Compound; Case; Theory; Remark; Result
single-silanol-terminated (101) surface of α-cristobalite SiO2 with a hydroxyl density of 4.9 nm⁻²; "etch step (*O)3HfF + H2O(g) → (*O)2HfF(OH)···*OH (H2O adding across the Hf-O back bond; Hf in place of the reacting Si atom), 1.63 nm² slab model"; transition-state theory on HSE06-D3(BJ)//r²SCAN+rVV10; r2SCAN+rVV10 missed its lab check on barriers; "log10 of the rate of crossing the barrier in s⁻¹ (from the gas at 1 Torr, per free site, 250 °C) 4.0; log10 of the rate of crossing the barrier in s⁻¹ (from the gas at 1 Torr, per free site, 600 °C) 3.4; log10 of the rate constant of crossing the barrier in s⁻¹ (from the adsorbed state, 25 °C) 0.6; log10 of the rate constant of crossing the barrier in s⁻¹ (from the adsorbed state, 250 °C) 6.0; log10 of the rate constant of crossing the barrier in s⁻¹ (from the adsorbed state, 600 °C) 8.9"
Y + Te system (two neutral atoms in free space); b = 0 trajectory on the lowest electronic state found, as a function of relative translational energy; scalar-relativistic PBE0; not checked against measurements; "distance of closest approach (at 1 eV) 2.042 Å; distance of closest approach (at 3 eV) 1.970 Å; distance of closest approach (at 10 eV) 1.806 Å; distance of closest approach (at 30 eV) 1.563 Å; distance of closest approach (at 100 eV) 1.241 Å; distance of closest approach (at 300 eV) 0.956 Å"
amorphous 2:1:1 indium-gallium-zinc oxide; "In atom (bonded to 6 O; 3.91 Å from the defect) at an O vacancy (charge 0; the missing O was bonded to 1 In, 1 Ga and 1 Zn; nearest metals Zn at 1.5 Å, Ga at 1.7 Å, In at 2.1 Å, Ga at 2.9 Å and Zn at 3.5 Å)"; HSE06 on r²SCAN geometries; "such values missed their lab check, which had only other elements; a learned potential made the glass"; quadrupole coupling C_Q of ¹¹⁵In 103 MHz
the reaction Ti(N(CH3)2)2Cl* → Ti(N(CH3)2)2* + Cl* on Si-terminated C54-TiSi2(111); -; harmonic transition-state theory on r²SCAN+rVV10//rev-vdW-DF2; the same calculation in rev-vdW-DF2 missed its lab check on barriers; "log10 of the forward rate constant in s⁻¹ (200 °C) 6.0; log10 of the forward rate constant in s⁻¹ (300 °C) 7.2; log10 of the forward rate constant in s⁻¹ (400 °C) 8.1; log10 of the backward rate constant in s⁻¹ (300 °C, per site at unit coverages) 11.3"
Co + Ru system (two neutral atoms in free space); b = 0 trajectory on the lowest electronic state found, as a function of relative translational energy; scalar-relativistic LDA; not checked against measurements; "distance of closest approach (at 1000 eV) 0.600 Å; distance of closest approach (at 3000 eV) 0.4246 Å"
L12 Al3Sc; -; r²SCAN; not checked against measurements; product ρλ of resistivity and mean free path (constant mean free path) 13.2 ×10⁻¹⁶ Ω m²
gas-phase dissociative electron attachment e⁻ + HfEt(NMe2) → HfEt⁻ + NMe2; -; PBE0-D3(BJ)//ωB97X-D3(BJ); "not checked against measurements; the spin-orbit correction may lower a closed shell slightly too much"; thermochemical threshold energy at 0 K 3.71 eV
argutite (GeO2); yttrium-for-germanium substitution, global-minimum configuration found for each charge state; HSE06; not checked against measurements; "relaxation volume (charge +1, Fermi level at the valence band top) 17.6 Å³; relaxation volume (charge +1, Fermi level at the conduction band bottom) 26.0 Å³"
thermal ALD of ruthenium films on Ru(0001) from Ru(CH2CHCHCH2)(CO)3, with N2H4 as the second reactant; doses: 10 Pa for 2 s then 100 Pa for 10 s, with 5 s purges; a mean-field microkinetic model on RPBE//rev-vdW-DF2 (worse than guessing on published processes); "this model missed its lab check; the precursor already loosens a ligand as it lands; the model has no sink for the precursor's carbon, so any that stays limits growth; no growth of Ru, with solid C favoured; that may be false, as this functional puts deposition too far uphill"; "net Ru growth per cycle (100 °C) 0.00 atoms/nm²; net Ru growth per cycle (200 °C) 0.00 atoms/nm²; net Ru growth per cycle (300 °C) 0.015 atoms/nm²"
gaseous Si(OH)(OMe)2⁺; singlet, cation of: hydroxodimethoxosilicon; ωB97X-D3(BJ); -; "Hirshfeld charge on the Si atom 0.86 e; Hirshfeld charge on the hydroxo ligand 0.01 e; Hirshfeld charge on each methoxo ligand 0.07 e"
the gas-phase ion-pair formation e⁻ + Si(SiMe3)Cl3 → SiCl3⁻ + SiMe3⁺ + e⁻; -; r²SCAN-D4//ωB97X-D3(BJ); not checked against measurements; thermochemical threshold energy at 0 K 6.90 eV
a-InGaZnO4 obtained at a quenching rate of 3 K ps⁻¹; "Zn atom (neighbours O at 1.91, 1.94, 2.09, 2.17 and 2.29 Å; nearest metal Ga at 2.95 Å; 4.87 Å from the defect) at an O vacancy holding one H (charge 0; as H on metal; the missing O was bonded to 1 In, 1 Ga and 2 Zn; nearest metals Ga at 1.8 Å, Zn at 2.1 Å, In at 2.4 Å, Zn at 2.5 Å and Ga at 3.5 Å)"; LAK on r²SCAN geometries; "a learned potential made the glass; it may ionize in a larger cell; this form is never the stable one in HSE06"; "net s spin on the atom (in its PAW sphere) 0.005 electrons; net p spin on the atom (in its PAW sphere) 0.003 electrons; net d spin on the atom (in its PAW sphere) 0.001 electrons"
amorphous AlN; one Ne atom, at one cell's bottleneck, in a ring of 4 Al and 4 N atoms, centred 1.66 Å from the nearest atom of the undisturbed glass, closest contact Ne to Al 2.02 Å; r²SCAN+rVV10; "a learned potential made the glass; bonds of the glass change"; "length of the hop over the barrier 4.0 Å; largest net move of an atom of the glass in the hop over the barrier 0.5 Å; barrier of that single hop from its shallower side (at coarser settings) 1.36 eV; barrier of that single hop from its deeper side (at coarser settings) 1.72 eV"
fluorine-terminated m-ZrO2(-111) with a F surface density of 18.0 nm⁻²; reaction Zr(Me2amd)* + F* + H(Me2amd)(g) → Zr(Me2amd)2* + HF(g) (Me2amd = N,N'-dimethylacetamidinate) at a top Zr atom (originally bonded to already come out onto the surface, 6.4 Å from its site, and has 6 F), with surface reconstruction, 1.33 nm² surface cell; ωB97M-V//r²SCAN+rVV10; "not checked against measurements; includes a rearrangement of the surface; the surface has many rebuilt forms, and lower ones may exist; the surface is metastable, as it has a lower form"; reaction energy of the ligand's uptake -0.28 eV
hydroxylated α-Al2O3(0001), with 15.3 bridging OH per nm²; "band of the antisymmetric C-H stretch of CH3 bonded to N (the lower in wavenumber of 2 such; 2 modes per cell) at the reacting site after the step O-H* + SiMe2(NMe2)2 → O-SiMe2(NMe2)* + HNMe2, 1.4 nm² cell"; r²SCAN+rVV10; the product may have lower forms; "mean length of the stretching bonds 1.100 Å; Cartesian force constant between the bond's two atoms (along the bond) 27.8 eV/Å²"
vacancy-compensated Y-doped Hf0.5Zr0.5O2 in the antipolar Pbca structure, 18.8% Y on cation sites, 4.69% V_O on O sites; stress-free, Hf13Zr13Y6O61 SQS supercell, one configuration; HSE06 on r²SCAN+rVV10 geometries; "not checked against measurements; the polar phase is strongly distorted; a more distorted form of the stress-free polar phase is lower; the antipolar phase is strongly distorted; a more distorted form of the stress-free antipolar phase is lower"; "highest filled level relative to the polar Pca21 phase's (aligned at the anions) 0.09 eV; lowest empty level relative to the polar Pca21 phase's (aligned at the anions) 0.11 eV"